formula & space group & theory & remark & bulk over shear modulus & longitudinal sound speed [km/s] & transverse sound speed [km/s] & mean sound speed [km/s] & Debye temperature [K] & minimum lattice thermal conductivity [W/(m K)] \\
\hline
La$_2$MgCBi & P4/mmm & r²SCAN+rVV10 & metallic, and in good metals electrons carry most of the heat & 1.55 & 4.36 & 2.57 & 2.84 & 289 & 0.61 \\
Ti$_4$Ba$_2$O$_9$F$_2$ & C2/m & r²SCAN & - & 1.98 & 6.76 & 3.71 & 4.14 & 528 & 1.4 \\
Cu$_5$MnSc$_6$ & Immm & r²SCAN & metallic, and in good metals electrons carry most of the heat & 2.28 & 5.25 & 2.76 & 3.09 & 355 & 0.89 \\
Bi$_2$Sr$_6$AsN & P2$_1$/c & r²SCAN+rVV10 & - & 1.83 & 3.61 & 2.03 & 2.26 & 209 & 0.41 \\
ZnAg$_2$Sc$_8$ & C2/m & r²SCAN & metallic, and in good metals electrons carry most of the heat & 1.85 & 5.25 & 2.94 & 3.27 & 348 & 0.79 \\
thulium oxide iodide (TmOI) & P4/nmm & r²SCAN+rVV10 & - & 1.47 & 3.17 & 1.89 & 2.09 & 220 & 0.48 \\
Ba3B2N4 & P212121 & r²SCAN & - & 2.59 & 4.39 & 2.22 & 2.49 & 276 & 0.68 \\
SbNS & P2$_1$/c & r²SCAN+rVV10 & - & 1.95 & 2.12 & 1.17 & 1.30 & 124 & 0.25 \\
ErNaO$_2$ & C2/c & r²SCAN & - & 1.54 & 5.39 & 3.18 & 3.52 & 444 & 1.2 \\
Cu$_4$Mg$_7$La$_3$ & C2/m & r²SCAN & metallic, and in good metals electrons carry most of the heat & 3.89 & 3.86 & 1.69 & 1.91 & 201 & 0.51 \\
Al$_2$CuTi$_3$C & Fd$\bar{3}$m & r²SCAN & metallic, and in good metals electrons carry most of the heat & 1.31 & 8.15 & 5.01 & 5.53 & 690 & 1.8 \\
C$_6$H$_8$O$_6$U & P$\bar{1}$ & r²SCAN+rVV10 & - & 1.86 & 3.22 & 1.80 & 2.01 & 276 & 0.81 \\
Cr$_4$MnTe$_8$ & R$\bar{3}$m & r²SCAN+rVV10 & metallic, and in good metals electrons carry most of the heat & 2.02 & 3.33 & 1.82 & 2.03 & 204 & 0.44 \\
Li3AuO3 & P42/mnm & r²SCAN & - & 2.32 & 4.65 & 2.44 & 2.72 & 370 & 1.1 \\
Al$_4$Mn$_3$ & C2/m & r²SCAN & metallic, and in good metals electrons carry most of the heat & 1.12 & 5.95 & 3.79 & 4.17 & 510 & 1.3 \\
HfPt$_2$O$_6$ & P$\bar{3}$1m & r²SCAN & - & 2.31 & 5.80 & 3.04 & 3.40 & 450 & 1.3 \\